Crystal & Space group & Functional & Plasma frequency [eV] & Rms Fermi velocity [×10⁵ m/s] & Resistivity times mean free path [×10⁻¹⁶ Ω m²] & Lowest plasma frequency [eV] & Highest plasma frequency [eV] & Resistivity times mean free path along best axis [×10⁻¹⁶ Ω m²] \\
\hline
intermetallic Hf$_2$MoCo & P4/mmm & r²SCAN & 4.60 & 4.34 & 10.7 & 3.09 & 5.20 & 8.41 \\
Ni5CuSb2 & I4/mmm & r²SCAN & 4.53 & 3.63 & 10.2 & 4.44 & 4.69 & 9.74 \\
gold hafnium telluride Au$_2$HfTe$_3$ & P2$_1$/m & r2SCAN+rVV10 & 0.88 & 2.51 & 181 & 0.56 & 1.22 & 99.1 \\
tantalum nickel phosphide TaNi$_4$P$_2$ & P4$_2$/mnm & r²SCAN & 2.78 & 2.25 & 16.2 & 2.68 & 2.97 & 15.1 \\